First-principles data

[transition-state theory on rev-vdW-DF2//r2SCAN+rVV10 (no better than guessing on published processes)] clean Cu(111) surface versus an a-SiO2 surface with 4.1 OH groups per nm², initial uptake of isopropoxodimethylaluminium after the inhibitor acetic acid (100 Pa; a layer with a one-molecule gap in each cell wherever it stays), precursor at 10 Pa (remark: this method missed its lab check on sticking probabilities; first steps on ideal surfaces, not a film's selectivity; one patch of a glass that a learned potential made; the reference surface relaxed to a lower form; the slab has a lower form; this approach missed its lab check on selectivity; uptake on Cu(111) may be too low): log10 of the uptake rate on Cu(111) over that on SiO2 (150 °C) = -1.6